Calculated properties

r2SCAN+U run on Ca₂NiPtO₆ (P2₁/c) finished: Ca-site Vzz = -2.20 ×10²¹ V/m², asymmetry parameter η of the Ca EFG tensor = 0.23, magnitude of CQ(Ca) = 2.17 MHz, highest nuclear quadrupole resonance frequency of calcium = 0.462 MHz, Ni-site Vzz = -1.48 ×10²¹ V/m², asymmetry parameter η of the Ni EFG tensor = 0.34